## pyrochlore La2Zr2O7(110)/tetragonal BaSe3(100) interface
r2SCAN+rVV10 results
work of separation: 0.336 J/m²
shortest distance across: 2.54 Å
interface dipole: -0.944 eV

## hexagonal WSe2(0001) on monoclinic PbTi3O7(001)
r2SCAN+rVV10 with HSE06 band edges results
valence offset (film less substrate): 1.95 eV
conduction offset (film less substrate): 0.0770 eV

## hexagonal BaAgP(0001) on cubic BaF2(111)
r2SCAN+rVV10 with HSE06 band edges results
valence offset (film less substrate): 7.69 eV
conduction offset (film less substrate): -0.414 eV

## tetragonal WSi2(001) on a hexagonal MoS2(0001) substrate, fit 2
r2SCAN+rVV10 with HSE06 band edges results
remark: this method failed a lab check: a barrier's change between two metals on one substrate
electron barrier: 0.615 eV
hole barrier: 0.831 eV

## tetragonal SrCu2O2 (I4_1/amd)
DFT-r2SCAN results
density: 5.61 g/cm³
energy above competing phases: 29 meV/atom
cohesive energy: 4.58 eV/atom
experiment: density = 5.51 g/cm³ (single crystal, direct density measurement)

## bcc Mo(110)/orthorhombic Sb2S3(100) interface, fit 2
r2SCAN+rVV10 results
remark: this method failed a lab check: work of separation
work of separation: 2.53 J/m²

## monolayer HfS2 on Ir(100)
r2SCAN+rVV10 results
remark: the sheet didn't stay whole
unrelaxed work of separation: 2.16 J/m²
spacing: 2.15 Å
work function of the contact: 5.75 eV
change of vacuum level on adding the sheet: -0.634 eV

## orthorhombic Ba2ZnSb2(110) on InSe(0001) [P-6m2]
r2SCAN+rVV10 with HSE06 band edges results
valence offset (film less substrate): 1.37 eV
conduction offset (film less substrate): 0.886 eV

## orthorhombic Pt2Ge3(100) on a cubic TbNiSb(110) substrate
r2SCAN+rVV10 with HSE06 band edges results
remark: this method failed a lab check: a barrier's change between two metals on one substrate; 4f levels left out
electron barrier: 0.240 eV
hole barrier: 0.207 eV

## I41/amd YSi2(001) on Cmc21 Ca3Ti2O7(100)
r2SCAN+rVV10 results
shortest distance across: 1.74 Å
interface dipole: 3.00 eV

## WSTe on MoSTe
HSE06 with r2SCAN's spin-orbit shift results
computed lower sheet's gap: 1.49 eV
computed upper sheet's gap: 1.65 eV

## rhombohedral Sb2Te3(0001)/cubic AlP(110) interface
r2SCAN+rVV10 results
work of separation: 0.335 J/m²
shortest distance across: 2.93 Å
interface dipole: -0.608 eV